DFT results

[r²SCAN] PbBaI, freestanding sheet: unit cell dimension a = 4.973 Å, thickness between the outermost atoms = 9.175 Å
[GGA-PBEsol] ReRb2I6 (Fm-3m, cubic), (111) facet, 6.5 Å thick film (remark: not the ground state): calculated energy band gap = 0.8 eV